We ran DFT-PBE on the cobalt zirconium silicide CoZrSi2 [Pmn2_1] and found that its density of states within about 0.2 eV of the Fermi level is 0.455 states/eV per atom.
When the lanthanum copper oxide LaCuO3 [R-3c] is calculated with DFT (LDA), the density of states within about 0.2 eV of the Fermi level is 0.281 states/eV per atom.
When B2 NiAl [Pm-3m] (-0.75% biaxial strain in the (111) plane) is calculated with DFT-PBE, the density of states within about 0.2 eV of the Fermi level is 0.418 states/eV per atom, the mean Fermi velocity is 6.993 10⁵ m/s, the energy relative to the unstrained cell is 1.644 meV/atom and the mean in-plane stress, positive in tension is -2.814 GPa.
When WTiO4 [Cmmm] (-2% uniaxial strain along [100]) is calculated with DFT-PBEsol, the density of states within about 0.2 eV of the Fermi level is 0.611 states/eV per atom.
We ran DFT-PBE on the hafnium titanium nitride HfTi2N3 [I4/mmm] (+0.75% biaxial strain in the (001) plane) and found that its density of states within about 0.2 eV of the Fermi level is 0.391 states/eV per atom, its energy relative to the unstrained cell is 2.229 meV/atom and its mean in-plane stress, positive in tension is 4.616 GPa.
When B2 MgLa [Pm-3m] is calculated with DFT-PBE, the density of states within about 0.2 eV of the Fermi level is 1.065 states/eV per atom, the mean Fermi velocity is 3.427 10⁵ m/s, the shear modulus (Hill average) is 21.26 GPa, the Young's modulus (Hill average) is 52.92 GPa, the elastic constant C11 is 47.00 GPa and the elastic constant C12 is 28.32 GPa.
When the hafnium titanium telluride HfTiTe4 [P-3m1] is calculated with rev-vdW-DF2, the density of states within about 0.2 eV of the Fermi level is 0.389 states/eV per atom.
We ran DFT-PBEsol on Lu6AuCd intermetallic [Pm-3] (at 2 GPa) and found that its density of states within about 0.2 eV of the Fermi level is 1.246 states/eV per atom.
When CoPd2NiAl4 intermetallic [I4mm] is calculated with DFT-PBEsol, the density of states within about 0.2 eV of the Fermi level is 0.520 states/eV per atom, the spin polarisation near the Fermi level is -9.24 % and the largest spin moment on one atom is 0.432 μB.
When VPbSSe3 [P3m1] is calculated with r2SCAN+rVV10, the density of states within about 0.2 eV of the Fermi level is 0.526 states/eV per atom, the spin polarisation near the Fermi level is 65.39 % and the largest spin moment on one atom is 1.595 μB.
When the lanthanum titanium aluminum oxide LaTiAl2O6 [Imm2] is calculated with DFT-PBEsol, the density of states within about 0.2 eV of the Fermi level is 0.186 states/eV per atom, the spin polarisation near the Fermi level is 99.94 % and the largest spin moment on one atom is 0.863 μB.
We ran RPBE on WAl2 [Fm-3m] and found that its density of states within about 0.2 eV of the Fermi level is 1.132 states/eV per atom and its mean Fermi velocity is 3.851 10⁵ m/s.